formula, space group, system, method, result, measured
W2TiMoO8, Cm, "N_O center (site 6 of 8), with 4.17% nitrogen", r2SCAN, lattice constant a 9.683 Å; lattice constant b 3.958 Å; lattice constant c 7.806 Å; mean distance from the doped site to its 3 nearest neighbours 1.933 Å; change in volume per atom 0.720 %, -
ScAlN2, P3m1, "O substituting for N (site 3 of 6), 1 in 18", PBE, lattice constant a 3.308 Å; lattice constant c 15.91 Å; mean distance from the doped site to its 4 nearest neighbours 2.088 Å; change in volume per atom 0.017 %, -
HfZrTi2Se8, Pmm2, "In_Ti center (site 1 of 2), on 1 of 4 sublattice sites", PBEsol, lattice constant a 3.605 Å; lattice constant b 5.221 Å; lattice constant c 16.18 Å; mean distance from the doped site to its 6 nearest neighbours 2.737 Å; change in volume per atom 2.355 %, -
scandium aluminate, R3c, "Mg_Al center, on 1 of 8 sublattice sites", PBE, lattice constant a 5.140 Å; lattice constant c 13.44 Å; mean distance from the doped site to its 6 nearest neighbours 2.072 Å; change in volume per atom 1.989 %, -
Fe2Co4Ni, -, "slab cut parallel to the (100) plane, ≈10-Å-thick layer, indices in the ordered crystal's lattice basis", PBEsol, lattice constant a 2.483 Å; lattice constant b 6.046 Å; mean distance to the nearest neighbour 2.411 Å; height between the outermost atoms 9.038 Å, -
aurostibite (gold diantimonide), -, -, PBE, lattice constant a 6.781 Å; density 9.383 g/cm³; mean distance to the nearest neighbour 2.813 Å; shortest distance between two atoms 2.813 Å, "a = 6.66 Å (cP12), density 9.91 g/cm³ (aurostibite, from X-ray cell)"
CuAu-ordered GaAlAs2, P-4m2, "In_Ga center, on 1 of 8 sublattice sites", PBEsol, lattice constant a 4.031 Å; lattice constant c 5.691 Å; mean distance from the doped site to its 4 nearest neighbours 2.604 Å; change in volume per atom 1.357 %, -
Cd3ZnTe4, Amm2, -, r2SCAN, lattice constant a 4.550 Å; lattice constant b 9.123 Å; lattice constant c 12.92 Å; density 5.656 g/cm³; mean distance to the nearest neighbour 2.747 Å; mean distance from Te to its 4 nearest neighbours 2.794 Å, -